Computed values

With DFT-r2SCAN, we obtain for a phosphorus-for-carbon substitution in TaMo3C2N2 (P-6m2, hexagonal) (1/8 substitution) a density of states within about 0.4 eV of the Fermi level of 0.243 states/eV per atom.
With DFT-PBEsol, we obtain for YSc6N7 (Immm, orthorhombic) a density of states within about 0.4 eV of the Fermi level of 0.044 states/eV per atom.
Calculations on Mo substituting for Nb in WC-type NbN (P-6m2) (12.5% Mo) with DFT-HSE06 yield a density of states within about 0.4 eV of the Fermi level of 0.123 states/eV per atom.
Calculations on a scandium-for-hafnium substitution in Be2Hf (P6/mmm, hexagonal) (1/12 substitution) with MS-PBEl yield a density of states within about 0.4 eV of the Fermi level of 0.554 states/eV per atom.
With DFT-PBEsol, we obtain for a cobalt-for-rhodium substitution in V6RhPt (Pm-3, cubic) (1/4 substitution) a density of states within about 0.4 eV of the Fermi level of 1.138 states/eV per atom.
Calculations on a neutral Mn vacancy in MnPdP (P4/nmm) (24-atom cell) with DFT-r2SCAN yield a density of states within about 0.4 eV of the Fermi level of 0.444 states/eV per atom, a spin polarisation near the Fermi level of -26.75 %, a net spin moment of the cell of 14.41 μB and a largest spin moment on one atom of 2.429 μB.
With DFT-HSE06, we obtain for a neutral scandium vacancy in Sc2PdGa3 (P63/mmc, hexagonal) (supercell of 36 atoms) a density of states within about 0.4 eV of the Fermi level of 0.524 states/eV per atom.
Calculations on TiV13Co2 (Cm, monoclinic) (two solute atoms far from each other) with optB88-vdW yield a density of states within about 0.4 eV of the Fermi level of 1.340 states/eV per atom.
Calculations on PbO2 (Pnma, orthorhombic) with AM05 yield a density of states within about 0.4 eV of the Fermi level of 0.566 states/eV per atom.
Calculations on a tantalum-for-calcium substitution (4-fold site) in Ca5Pd2 (P-1, triclinic) (1/20 substitution) with r2SCAN+rVV10+SOC yield a density of states within about 0.4 eV of the Fermi level of 0.694 states/eV per atom.
Calculations on a copper-for-palladium substitution in antiperovskite Co3PdN (1/8 substitution) with DFT-PBEsol yield a density of states within about 0.4 eV of the Fermi level of 1.080 states/eV per atom, a spin polarisation near the Fermi level of -56.06 %, a net spin moment of the cell of 37.98 μB and a largest spin moment on one atom of 1.476 μB.
Calculations on a neutral iridium vacancy (4-fold site) in Y2Ir3CoGa4 (P-4m2, tetragonal) (supercell of 30 atoms) with DFT-PBEsol yield a density of states within about 0.4 eV of the Fermi level of 0.610 states/eV per atom.